Computed values

With r²SCAN+rVV10 on r²SCAN geometries, we obtain for the recoil ejection of F from the surface of clean Mo(110) surface after addition of 14.3 F/nm² (kick along the outward normal to the F atom, which has 2 F-Mo bonds to the surface and is outermost, 0.84 nm² cell at 0 K) (remark: the same calculation in r2SCAN missed its lab check on differences between elements' cohesive energies) a neutral F removal energy at frozen geometry of 5.27 eV.

With harmonic transition-state theory on RPBE//rev-vdW-DF2, we obtain for the reaction Rh(acac)(cod)* + O* → Rh(cod)* + CH3C(O)2CHC(CH3)O* on Rh(111) precovered with 5.1 O per nm² (1.57 nm² cell, acac: acetylacetonate, cod: 1,5-cyclooctadiene) (remark: the barrier may be far too high, as the path may not begin at the reactant's lowest pose; the barrier may be too low, as DFT didn't follow the whole path; DFT didn't follow the whole path; may be too fast, as any rise to the separated fragments isn't counted) a log10 of the site-normalized forward rate constant in s⁻¹ at unit coverages, 200 °C of -2.2, a log10 of the site-normalized forward rate constant in s⁻¹ at unit coverages, 300 °C of 0.4 and a log10 of the site-normalized forward rate constant in s⁻¹ at unit coverages, 400 °C of 2.3.

With HSE06 on r²SCAN+rVV10 geometries, we obtain for Ca and Hf co-doped wurtzite AlN (8.33% and 8.33% of cation sites, respectively) ((0001) film at 0% biaxial strain, one quasi-random Al40Ca4Hf4N48 cell, lowest unconstrained path found for polarization reversal in 48 formula units) (remark: not checked against measurements) a barrier height for polarization switching of 70.4 meV per formula unit.

With LAK on r²SCAN geometries, we obtain for an O atom (bonded to 1 In and 3 Zn; 3.92 Å from the defect) at interstitial H (charge -1; as a hydroxyl; nearest metals Zn at 2.4 Å, In at 2.5 Å, Zn at 2.6 Å, Zn at 3.0 Å and In at 3.0 Å) in amorphous In-Ga-Zn oxide (In:Ga:Zn = 2:1:2) (remark: such values missed their lab check; a learned potential made the glass; it may ionize in a larger cell; metals trap two of the electrons, and in HSE06 such forms are almost never as stable as charge +1; includes a lasting rearrangement of the glass) a nuclear quadrupole coupling constant C_Q of ¹⁷O of -1.08 MHz.

Calculations on a surface Zn atom (bonded to 3 O; 1.4 Å below the adsorbate-free surface's top heavy atom) beside intact adsorbed SiH4 on (0001) face of wurtzite-structure ZnO after hydroxylation, carrying 5.6 OH bridges per nm² (coverage 0.92 per nm²) with r²SCAN ΔSCF on r²SCAN+rVV10 geometries (remark: its lab check passed, but had no case like this; the slab has an unscreened polarization field; at best metastable, as a reacted form is lower; a bond of the surface opens) yield a Zn 2p3/2 final-state shift vs. the substrate line of -0.14 eV.

Calculations on tetragonal (P42/nmc) HfO2 with La on 6.25% of the cation sites and P on 6.25% of the cation sites (stress-free, one quasi-random Hf28La2P2O64 cell) with HSE06 on r²SCAN+rVV10 geometries (remark: not checked against measurements; the tetragonal cell is distorted, and is tetragonal only on average) yield a calculated Eg (counting any defect levels) of 6.12 eV.

With ωB97M-V/SMD//B3LYP-D4 with no outer waters, we obtain for aqueous [Sn(C2O4)2(H2O)2] (octahedral, singlet, ligand bound by 4 carboxyl O; ligand, in any protonation state: oxalate) an energy of the highest occupied molecular orbital of -10.617 eV, a lowest unoccupied MO energy (orbital may be spatially diffuse) of -0.125 eV, an implicit-solvent free energy of solvation of -318.1 kJ/mol and a molecular electric dipole moment of 22.50 D.

Calculations on potassium substituting for silicon in TiSi2 (Fddd) with DFT (r2SCAN) yield a K Bader charge of 0.45 e, a μ(K) of 0 μB, a defect relaxation volume of 15.3 Å3, a shortest K-Ti interatomic distance of 2.66 Å and a shortest K-Si interatomic distance of 2.80 Å.